| formula | case | method | remark | rotationally averaged electronic polarisability in the static limit [Å^3] |
|---|---|---|---|---|
| gaseous AlBr3(thf) | name: tribromo(tetrahydrofuran)aluminium | ωB97M-V without VV10//ωB97X-D3(BJ) | not checked against measurements | 20.2 |
| gaseous Bi(OMe)2 | name: dimethoxobismuth | ωB97M-V without VV10//ωB97X-D3(BJ) | not checked against measurements | 11.9 |
| gaseous GeOF2 | name: difluorooxogermanium | ωB97M-V without VV10//ωB97X-D3(BJ) | not checked against measurements | 4.64 |
| gaseous SbH2(SiH3) | name: dihydrido(silyl)antimony | ωB97M-V without VV10//ωB97X-D3(BJ) | not checked against measurements | 11.5 |
| gaseous SiMe2Ph | name: dimethyl(phenyl)silicon | ωB97M-V without VV10//ωB97X-D3(BJ) | not checked against measurements | 19.5 |
| gaseous SbCl2(NHMe) | name: dichloro(methylamido)antimony | ωB97M-V without VV10//ωB97X-D3(BJ) | not checked against measurements | 13.4 |
| gaseous ZrF4(CO) | name: carbonyltetrafluorozirconium | ωB97M-V without VV10//ωB97X-D3(BJ) | not checked against measurements | 7.16 |
| gaseous Hf(OiPr) | name: isopropoxohafnium | ωB97M-V without VV10//ωB97X-D3(BJ) | not checked against measurements | 19.8 |